Simulation summary

r2SCAN ΔSCF on r2SCAN+rVV10 geometries predicts that a Si atom (bonded to N and 3 C) of intact adsorbed SiMe3(NMe2) on pristine monoclinic HfO2(-111) (at a coverage of 0.76/nm²) (remark: not checked against measurements) has a core-level Si 2p3/2 binding-energy shift (relative to Si bonded to N and 3 C in gaseous SiMe3(NMe2)) of 0.38 eV, an initial-state part of the Si 2p3/2 shift (relative to Si bonded to N and 3 C in gaseous SiMe3(NMe2)) of 1.41 eV and a final-state (screening) part of the Si 2p3/2 shift (relative to Si bonded to N and 3 C in gaseous SiMe3(NMe2)) of -1.03 eV. PBEsol ΔSCF on r2SCAN+rVV10 geometries predicts that a Si atom (in a molecule with no bond to the surface; bonded to 2 H and 2 N) of intact adsorbed SiH2(NEt2)2 on amorphous SiO2 with 4.1 Si-CH3 per nm² (coverage 0.69 per nm²) (remark: not checked against measurements; one small patch, and a learned potential made the glass) has a core-level Si 2p3/2 binding-energy shift (relative to Si bonded to 2 H and 2 N in gaseous SiH2(NEt2)2) of -0.82 eV. RPBE ΔSCF on r2SCAN+rVV10 geometries predicts that a Si atom (bonded to F and 3 C) of intact adsorbed SiMe3F on clean Ru(0001) (at a coverage of 0.99/nm²) (remark: not checked against measurements; at best metastable, as a reacted form is lower; the hole is probably overscreened in this small cell) has a core-level Si 2p3/2 binding-energy shift (relative to Si bonded to F and 3 C in gaseous SiMe3F, after adding the adsorbate-free surface's work function) of -0.60 eV. PBEsol ΔSCF on r2SCAN+rVV10 geometries predicts that a Si atom (in F3Si; bonded to 3 F, and to O and F of the surface) of reacted SiF4 (split into F3Si (on Al, F and O) and F (on Al)) on amorphous Al2O3 surface at a coverage of 7.2 F atoms per nm² (at a coverage of 0.90/nm²) (remark: not checked against measurements; one small patch, and a learned potential made the glass; the surface is metastable, as it has a lower form; other products may be lower) has a core-level Si 2p3/2 binding-energy shift (relative to Si bonded to 4 F in gaseous SiF4) of -0.99 eV.